Computed values

According to BEEF-vdW, trigonal Co5 Ir2 Ni3 [#156] has an electronic density of states near the Fermi level (within about 0.2 eV) of 1.153 states/eV per atom, a spin polarization P close to the Fermi level of -44.41 % and a largest local magnetic moment (spin contribution) of 1.817 μ_B. According to OFR2, orthorhombic Ag5 Au2 Sb1 Sn1 [#44] has an electronic density of states near the Fermi level (within about 0.2 eV) of 0.294 states/eV per atom. At the r2SCAN level, tetragonal Ni4 S4 V1 [#121] shows an electronic density of states near the Fermi level (within about 0.2 eV) of 1.022 states/eV per atom. At the BLYP level, cubic Al1 Hf7 N2 [#225] (at the lattice parameters of Ti<sub>7</sub>AlN<sub>2</sub>) shows an electronic density of states near the Fermi level (within about 0.2 eV) of 0.721 states/eV per atom. At the MS-PBEl level, hexagonal Al1 Pt2 Y1 [#194] shows an electronic density of states near the Fermi level (within about 0.2 eV) of 0.549 states/eV per atom. According to MS1, trigonal Nb1 Pt2 S1 Se5 [#156] (at p = 1 GPa) has an electronic density of states near the Fermi level (within about 0.2 eV) of 0.274 states/eV per atom. According to HSE06, monoclinic Ir1 Pt5 [#12] (at p = 4 GPa) has an electronic density of states near the Fermi level (within about 0.2 eV) of 0.996 states/eV per atom. According to PBEsol, In3Se [I4/mmm] has an electronic density of states near the Fermi level (within about 0.2 eV) of 0.338 states/eV per atom and a relative energy E<sub>rel</sub> (reference: Imm2 structure) of 54.11 meV per atom. At the PBEsol level, infinite-layer SrCuO2 [P4/mmm] (-1.5% uniaxial strain along [001]) shows an electronic density of states near the Fermi level (within about 0.2 eV) of 0.182 states/eV per atom, an average Fermi velocity of 6.645 10⁵ m/s, an E<sub>strain</sub> of 1.695 meV per atom and a stress along the uniaxial loading direction (positive for tension) of -2.502 GPa. At the rev-vdW-DF2 level, VReSe2Te2 [P-6m2] (on the lattice of MoReSe2Te2) shows an electronic density of states near the Fermi level (within about 0.2 eV) of 0.604 states/eV per atom, a spin polarization P close to the Fermi level of -23.41 % and a largest local magnetic moment (spin contribution) of 0.784 μ_B. At the PBEsol level, Hf3MoCo2Ge3 [Amm2] shows an electronic density of states near the Fermi level (within about 0.2 eV) of 0.533 states/eV per atom, a Hill-averaged shear modulus G<sub>H</sub> of 93.77 GPa, a Young's modulus (Voigt–Reuss–Hill average) of 240.8 GPa, a Voigt-Reuss-Hill Poisson ratio ν<sub>VRH</sub> of 0.284, a longitudinal acoustic velocity (polycrystalline average) of 5.173 km s⁻¹ and a speed of sound (shear waves, polycrystal) of 2.841 km s⁻¹. According to HSE12s, a sheet of GeSeTe (+1% biaxial strain in its plane) has an electronic density of states near the Fermi level (within about 0.2 eV) of 0.340 states/eV per atom, an E<sub>strain</sub> of 0.731 meV per atom and a mean in-plane 2D stress (positive = tensile) of 0.717 N/m. At the PBEsol level, tetragonal Mn1 Sn2 Ti1 Y1 [#119] (remark: doubtful) shows an electronic density of states near the Fermi level (within about 0.2 eV) of 0.659 states/eV per atom, a spin polarization P close to the Fermi level of -9.86 % and a largest local magnetic moment (spin contribution) of 2.642 μ_B. At the PBEsol+D3(BJ) level, orthorhombic I1 O1 Tl1 [#59] shows an electronic density of states near the Fermi level (within about 0.2 eV) of 0.145 states/eV per atom. According to PBEsol, Mn2Fe2Ni3 [R3m] (at 5 GPa) has an electronic density of states near the Fermi level (within about 0.2 eV) of 1.481 states/eV per atom, a spin polarization P close to the Fermi level of -7.16 % and a largest local magnetic moment (spin contribution) of 1.754 μ_B. At the rev-vdW-DF2 level, trigonal Ag1 Cd2 Y3 [#164] shows an electronic density of states near the Fermi level (within about 0.2 eV) of 1.117 states/eV per atom. At the PBEsol+U level, trigonal Mg1 Nd1 Ni2 P2 [#164] shows an electronic density of states near the Fermi level (within about 0.2 eV) of 0.479 states/eV per atom, a spin polarization P close to the Fermi level of -1.42 % and a largest local magnetic moment (spin contribution) of 2.877 μ_B. At the r2SCAN level, cubic Fe1 Si2 Ti1 [#225] (at the lattice parameters of MnFeSi<sub>2</sub>) shows an electronic density of states near the Fermi level (within about 0.2 eV) of 0.528 states/eV per atom, an average Fermi velocity of 3.906 10⁵ m/s, a spin polarization P close to the Fermi level of 55.04 % and a largest local magnetic moment (spin contribution) of 0.986 μ_B. At the r2SCAN level, orthorhombic Ge2 Sc1 [#63] ((001) biaxial strain, ε<sub>∥</sub> = -2.4%, ε<sub>⊥</sub> = 0) shows an electronic density of states near the Fermi level (within about 0.2 eV) of 0.348 states/eV per atom, an E<sub>strain</sub> of 13.37 meV per atom and a mean in-plane stress (negative in compression) of -5.193 GPa. At the HSE06 level, VCuAl [P4/nmm] shows an electronic density of states near the Fermi level (within about 0.2 eV) of 0.327 states/eV per atom. At the r2SCAN level, tetragonal P1 Pd1 Rh1 [#129] shows an electronic density of states near the Fermi level (within about 0.2 eV) of 0.166 states/eV per atom, a Hill-averaged shear modulus G<sub>H</sub> of 60.30 GPa, a Young's modulus (Voigt–Reuss–Hill average) of 162.6 GPa, an elastic stiffness constant C<sub>11</sub> of 249.4 GPa, an elastic stiffness constant C<sub>12</sub> of 144.4 GPa and an elastic stiffness constant C<sub>13</sub> of 120.2 GPa. According to LDA, cubic Al1 F3 Nb1 [#221] has an electronic density of states near the Fermi level (within about 0.2 eV) of 1.263 states/eV per atom. According to rSCAN, orthorhombic Au1 Ta2 [#69] has an electronic density of states near the Fermi level (within about 0.2 eV) of 0.608 states/eV per atom and an average Fermi velocity of 5.406 10⁵ m/s. At the r²SCAN+rVV10 level, B2 LaIn shows an electronic density of states near the Fermi level (within about 0.2 eV) of 0.455 states/eV per atom and an average Fermi velocity of 4.159 10⁵ m/s.